DFT results

HgAl<sub>2</sub> in Fm-3m, cubic was studied in DFT (PBEsol), where its volume equals 20.4 Å³/atom.
Within DFT (PBEsol), SnGeSeTe in Pm, monoclinic is found to have a volume of 27.1 Å³/atom.
Within DFT-LDA, CsRb<sub>2</sub>InBrCl<sub>3</sub> in Pm, monoclinic is found to have a volume of 33.7 Å³/atom.
MnCoAl<sub>4</sub> in P4/mmm, tetragonal was studied in HSE06 hybrid DFT, where its volume equals 12.9 Å³/atom.
Within rVV10, Zn<sub>2</sub>OCl<sub>2</sub> in P-3m1, trigonal is found to have a volume of 16.4 Å³/atom.
Within PET-OMAD-S (machine-learned potential), Mg<sub>5</sub>CdS<sub>6</sub> in C2/m, monoclinic is found to have a volume of 17.8 Å³/atom.
Within PET-MAD-S 1.6 (machine-learned potential), AgPF<sub>6</sub> in Fm-3m, cubic is found to have a volume of 16.8 Å³/atom.
Within r2SCAN meta-GGA, La<sub>3</sub>In<sub>2</sub>Al in P-3m1, trigonal is found to have a volume of 30.0 Å³/atom.